First-principles data

LAK on r²SCAN geometries predicts that β-Ga2O3 (space group C2/m) doped with 3.2×10²¹ cm⁻³ Lu (8.33% substitution on the Ga sublattice) (neutral dopant in a periodic supercell, site coordinated by 6 O, undoped r2SCAN lattice parameters, without SOC) (remark: not checked against measurements) has an electron–dopant coupling strength (RMS matrix element × cell volume, Δk = 0.87 Å⁻¹, 1.74 eV from the CB edge) of 24 eV Å³. B2GP-PLYP-D3(BJ)//ωB97X-D3(BJ) predicts that the gas-phase dissociative ionization e⁻ + Sn(allyl)Me3 → SnMe3⁺ + allyl + 2 e⁻ (remark: not checked against measurements) has a thermochemical threshold at 0 K of 8.66 eV. r²SCAN+rVV10 gives dicarbonyl(cyclopentadienyl)(ethyl)ruthenium adsorbed on amorphous Si3N4 with 4.3 NH2 and 4.3 NH per 100 Å² of surface (simulation cell cross-section 1.16 nm²) (remark: not checked against measurements; one patch of a glass that a learned potential made; the slab has a lower form) an adsorption energy for molecular (undissociated) adsorption, negative if favourable of -0.81 eV. ωB97M-V//r²SCAN+rVV10 gives the reaction BCl3(g) + H* → BCl2* + HCl(g) (exchange with a surface group; the two bonds swap partners) at a surface Si atom on Si(001)-2x1:H (periodic surface cell, 2.36 nm²) (remark: not checked against measurements) a ΔE‡ (from the adsorbed state) of 1.74 eV, a transition-state energy relative to the separated reactants of 1.42 eV, an Ea,rev (from adsorbed products) of 1.07 eV and an overall activation energy, largest rise from any state to a later one, with desorption included of 1.74 eV.